First-principles data

Q: What does r2SCAN with HSE06 band edges give for a cobalt interstitial defect in hafnium oxide (HfO2) (#29) (remark: a lower state may be missing; less sure for a partly filled d or f shell; the host's gap may be too narrow)?
A: The (0/-1) charge transition level above the VBM is 4.92 eV and the (0/-1) charge transition level below the CBM is 1.16 eV.